Calculated properties

MACE-MPA-0+D3(BJ) (machine-learned potential) run on Sr4Zn3HgO8 [R-3m] finished: mean atomic volume = 19.4 A^3/atom
PET-MAD-S 1.6 (machine-learned potential) run on AsLi2S4Tl [I-42m, tetragonal] finished: mean atomic volume = 22.7 A^3/atom
HSE06 run on As2GaIn [Cmmm, orthorhombic] finished: mean atomic volume = 27.0 A^3/atom
PBEsol run on BrCdCl2Cs [P4/mmm, tetragonal] finished: mean atomic volume = 29.7 A^3/atom
PET-OMAD-S (machine-learned potential) run on AuTi2V [Ama2, orthorhombic] finished: mean atomic volume = 15.2 A^3/atom
HISS+SOC run on Ag3Pd2Sn [C2, monoclinic] finished: mean atomic volume = 17.1 A^3/atom
MACE-MPA-0+D3(BJ) (machine-learned potential) run on AlAs5In4 [Cm, monoclinic] finished: mean atomic volume = 27.4 A^3/atom
MACE-MPA-0 (machine-learned potential) run on RhNi4 [I4/m] finished: mean atomic volume = 11.7 A^3/atom